Computed values

| crystal | symmetry | case | functional | remark | lattice thermal conductivity κ_L at 200 K [W/m-K] | lattice thermal conductivity κ_L at 400 K [W/m-K] | lattice thermal conductivity κ_L at 600 K [W/m-K] |
|---|---|---|---|---|---|---|---|
| GaInZnO4 | R3m, #160 | substitutional Sn impurity at the In site (SnIn), ordered structure, charge state +1, phonon-carrier scattering neglected, defect concentration 1×10²⁰ cm⁻³, directionally averaged | HSE06 (partly with r2SCAN force constants) + T-matrix and Boltzmann transport | the same calculation in r2SCAN missed its lab check on dopants that give free carriers; the defect's scattering is probably a little low; the real, disordered material conducts heat much less well | 42.9 | 17.4 | 10.9 |
| 3C-SiC | F-43m, #216 | substitutional Cl impurity at the C site (ClC), [defect] = 1×10²⁰ cm⁻³, q = +3, ignoring scattering from mobile carriers | r2SCAN + T-matrix and Boltzmann transport | this method missed its lab check on dopants that give free carriers; the defect's scattering is probably a little low; may not be converged in the phonon mesh | 409 | 197 | 135 |
| β-Ga2O3 | C2/m, #12 | substitutional S impurity at the O site (SO), O_3c site (2 oct. Ga nearest neighbors), charge-neutral, defect conc. 1E20/cm³, directional avg. | PBEsol (partly with r2SCAN force constants) + T-matrix and Boltzmann transport | the same calculation in r2SCAN missed its lab check | 25.5 | 11.6 | 7.58 |
| zinc blende Ge0.5Si0.5 | - | substitutional In impurity at the Ge site (InGe), ordered model, q = -1, n_def = 1×10²⁰ cm⁻³, without phonon-carrier scattering | r2SCAN + T-matrix and Boltzmann transport | this method missed its lab check on dopants that give free carriers; the real, disordered material conducts heat much less well | 87.0 | 48.6 | 35.5 |